Calculated properties

SnHfGe<sub>2</sub>Si<sub>4</sub>O<sub>16</sub> (C2) by r2SCAN meta-GGA (remark: doubtful: it includes the strain energy of another functional's geometry) -> energy of mixing from SnGeSi2O8 and HfGeSi2O8 in the C2 structure 0.275 meV/atom